* atomic O on β-Si3N4(0001) with OH and NH groups at 6.0 and 6.0 per nm² respectively, adsorbate density 0.67 nm^-2: HSE06-D3//r2SCAN+rVV10 (remark: not checked against measurements; the surface is metastable, as it has a lower form; a bond of the surface opens) adsorption energy, defined as E(adsorbate/surface) − E(surface) − E(free adsorbate) -2.24 eV, adsorption energy relative to ½ O2 0.48 eV
* reaction Al(acac)I2* → AlI2* + acac* on Al-terminated θ-CuAl2(001), acac: acetylacetonate: optB88-vdW//rev-vdW-DF2 (remark: the same calculation in rev-vdW-DF2 missed its lab check; an adsorbate has partly split; DFT didn't follow the whole path) activation energy from the adsorbed reactant 1.03 eV
* single Cu atom on free-standing monolayer 1H-MoTe2 with one Te of the top layer substituted by O, as adsorbed, incident from above, supercell with 63 atoms in the sheet: r2SCAN+rVV10 HOMO energy referenced to vacuum at the atom-bearing face -4.30 eV, lowest unoccupied eigenvalue aligned to the electrostatic vacuum potential on the atom's side -3.94 eV
* aqueous cleavage of the Si-H bond of Si(OSiH3)3-H (a cluster model of silicon's native oxide) by HF2⁻ with NH4⁺, 3 additional explicit water molecules, 1 M preassociated etchant, associative pathway: r2SCAN-D4/SMD//B3LYP-D4 (remark: this method missed its lab check; the change with temperature is unreliable) common logarithm of the transition-state theory (TST) rate per bond per second with 1 molar pre-associated etchant at 80 °C 1.7